At the PBE level, Nd2SbO2 (No. 139) (-2% biaxial strain in the (110) plane) (remark: doubtful: the reference from which the result counts may be unsound) shows a strain energy of -45.64 meV atom⁻¹.
At the CHGNet 0.3.0 (machine-learned potential) level, Zn5SSe2Te2 (No. 44) (-1.6% uniaxial strain along [100]) shows a strain energy of 0.651 meV atom⁻¹ and a uniaxial tensile stress (negative in compression) of -0.479 GPa.
According to SevenNet-l3i5 (machine-learned potential), CrTiCN (No. 160) (-1% biaxial strain in the (0001) plane) has a strain energy of 2.943 meV atom⁻¹ and a mean in-plane normal stress in the tension-positive convention of -5.057 GPa.
According to WC, WO3 (No. 221) (+0.8% biaxial strain in the (110) plane) has a strain energy of 2.478 meV atom⁻¹ and a mean in-plane normal stress in the tension-positive convention of 3.599 GPa.
According to CHGNet 0.3.0 (machine-learned potential), Hf2SeSF4 (No. 123) (+3.6% shear strain between [001] and [110]) has a strain energy of 1.737 meV atom⁻¹ and a τ_shear of 0.686 GPa.
According to PET-OMAD-S+D3(BJ) (machine-learned potential), Mg5Zn3O8 (No. 160) (-2.25% biaxial strain in the (0001) plane, other dimensions held) has a strain energy of 13.36 meV atom⁻¹ and a mean in-plane normal stress in the tension-positive convention of -10.55 GPa.
At the LDA level, Mo2SSe2Te (No. 156) (-0.8% biaxial strain in the (0001) plane) shows a strain energy of 2.105 meV atom⁻¹ and a mean in-plane normal stress in the tension-positive convention of -1.915 GPa.
According to WC, RbLaS2 (No. 166) (+2% biaxial strain in the (0001) plane) has a strain energy of 5.684 meV atom⁻¹ and a mean in-plane normal stress in the tension-positive convention of 1.650 GPa.
According to PET-OMAD-S (machine-learned potential), Hf5Al2C3 (R-3m) (+0.5% biaxial strain in the (0001) plane) has a strain energy of 0.754 meV atom⁻¹ and a mean in-plane normal stress in the tension-positive convention of 1.541 GPa.
According to PBE, RbTlBi2O4 (C2) (+1% uniaxial strain along [100]) has a strain energy of 0.176 meV atom⁻¹ and a uniaxial tensile stress (negative in compression) of 0.244 GPa.
According to PBEsol+D3(BJ)-ATM, zinc-blende InAs (F-43m) (+0.75% biaxial strain in the (110) plane) has a strain energy of 1.014 meV atom⁻¹ and a mean in-plane normal stress in the tension-positive convention of 0.807 GPa.
According to rigid-ion Morse (force field), tetragonal perovskite BaTiO3 (+1% biaxial strain in the (110) plane) (remark: doubtful) has a strain energy of 2.736 meV atom⁻¹ and a mean in-plane normal stress in the tension-positive convention of 3.354 GPa.
According to PBEsol, Pb2ZrTiO6 (No. 87) (-0.8% biaxial strain in the (001) plane) has a strain energy of 1.702 meV atom⁻¹ and a mean in-plane normal stress in the tension-positive convention of -2.344 GPa.
At the PBEsol level, In3AsSb2 (No. 44) (+2.25% biaxial strain in the (001) plane, other dimensions held) shows a strain energy of 9.900 meV atom⁻¹ and a mean in-plane normal stress in the tension-positive convention of 2.066 GPa.
According to PET-OMat-S (machine-learned potential), low quartz (SiO2) (+1% biaxial strain in the (0001) plane, other dimensions held) has a strain energy of 0.760 meV atom⁻¹ and a mean in-plane normal stress in the tension-positive convention of 0.929 GPa.
At the SevenNet-0+D3(BJ) (machine-learned potential) level, β-Ga2O3 (No. 12) (+2% uniaxial strain along [010]) shows a strain energy of 2.877 meV atom⁻¹ and a uniaxial tensile stress (negative in compression) of 4.241 GPa.
According to PET-OMAD-S (machine-learned potential), cubic SrTiO3 (Pm-3m) (+1% uniaxial strain along [001]) has a strain energy of 0.987 meV atom⁻¹ and a uniaxial tensile stress (negative in compression) of 2.670 GPa.
At the PET-MAD-S 1.6 (machine-learned potential) level, Al2TiO5 (No. 36) (+2% uniaxial strain along [010]) shows a strain energy of 3.617 meV atom⁻¹ and a uniaxial tensile stress (negative in compression) of 5.584 GPa.
At the PBEsol level, alpha-GeTe (No. 160) (+1.6% biaxial strain in the (11-20) plane) shows a strain energy of 3.693 meV atom⁻¹ and a mean in-plane normal stress in the tension-positive convention of 1.415 GPa.
According to PBEsol, wurtzite InP (P63mc) (+3.6% uniaxial strain along [0001]) has a strain energy of 11.43 meV atom⁻¹ and a uniaxial tensile stress (negative in compression) of 4.012 GPa.
At the PET-OMat-S (machine-learned potential) level, AlBP2 (No. 156) (-2% biaxial strain in the (0001) plane) shows a strain energy of 7.374 meV atom⁻¹ and a mean in-plane normal stress in the tension-positive convention of -3.700 GPa.
At the PET-MAD-S 1.6 (machine-learned potential) level, orthorhombic LiMgN (-1.5% biaxial strain in the (100) plane) shows a strain energy of 3.420 meV atom⁻¹ and a mean in-plane normal stress in the tension-positive convention of -3.701 GPa.
At the PET-OMat-S (machine-learned potential) level, ZrTa2WC4 (No. 65) (+1% biaxial strain in the (010) plane) shows a strain energy of 4.866 meV atom⁻¹ and a mean in-plane normal stress in the tension-positive convention of 6.707 GPa.
According to MACE-MPA-0 (machine-learned potential), Sr3CuFe2O6 (No. 123) (+2.25% uniaxial strain along [100], other dimensions held) has a strain energy of 4.230 meV atom⁻¹ and a uniaxial tensile stress (negative in compression) of 4.137 GPa.